1. VCoCu(010) (space group Imm2, #44), t_film = 3.5 Å: GGA-PBE density of states at the Fermi level 1.205 states/eV per atom